Computed values

1. amorphous SiO2 with 4.1 OH per nm², iodoethane adsorbed, 1.45 nm² cell: r2SCAN+rVV10 (remark: not checked against measurements; one patch of a glass that a learned potential made; the slab has a lower form) energy change on adsorption of the intact molecule (negative if bound) -0.75 eV
2. a-Si3N4 with 4.3 NH2/nm² and 4.3 NH/nm², H2O adsorbed on a full inhibitor layer of hexafluoroacetylacetone (enol) (bound by Hhfac + NH2* → C5HO2F6* + NH3; 1.7 per nm²), in-plane cell area 1.16 nm²: rev-vdW-DF2//r2SCAN+rVV10 (remark: r2SCAN+rVV10 missed its lab check on layers' densities and losses; one patch of a glass that a learned potential made; the slab has a lower form) energy change on adsorption of the intact molecule (negative if bound) -0.30 eV
3. clean W(110), trimethoxy(phenyl)silane adsorbed, in-plane cell area 1.13 nm²: RPBE//r2SCAN+rVV10 (remark: not checked against measurements; crowded by its periodic images) energy change on adsorption of the intact molecule (negative if bound) -1.18 eV
4. clean Ru(0001), bis(ethylcyclopentadienyl)ruthenium adsorbed on a full inhibitor layer of diethyl sulfide (bound by Et2S → C2H5S* + C2H5*; 2.5 per nm²), less one molecule per cell,, in-plane cell area 1.57 nm²: r2SCAN+rVV10 (remark: not checked against measurements; the inhibitors move aside, over an unknown barrier) energy change on adsorption of the intact molecule (negative if bound) -1.01 eV